First-principles data

compound & symmetry & method & remark & result \\
\hline
hexagonal Co2Ge & P63/mmc & RPA@PBEsol & doubtful: it includes the strain energy of another functional's geometry & ΔEf 0.00 eV atom⁻¹ \\
tetragonal Al4CN2Se & I-42m & SevenNet-l3i5 (machine-learned potential) & without LO-TO splitting & top zone-centre optical mode 801 cm^-1 \\